DFT results

compound & space group & theory & result \\
\hline
InGaAlP$_3$ & No. 186 & r²SCAN & lowest zone-center optical phonon frequency (negative if imaginary) 40.31 cm⁻¹; average high-frequency dielectric constant 8.650; orientationally averaged refractive index in the long-wavelength limit 2.941 \\
RhPdZnGe & P4mm & GGA-PBEsol & lowest zone-center optical phonon frequency (negative if imaginary) 90.38 cm⁻¹ \\
Ga$_2$Al$_2$As$_3$Sb & No. 5 & rev-vdW-DF2 & lowest zone-center optical phonon frequency (negative if imaginary) 76.46 cm⁻¹ \\
HHgOF & No. 62 & SevenNet-l3i5 (machine-learned potential) & lowest zone-center optical phonon frequency (negative if imaginary) -39.14 cm⁻¹ \\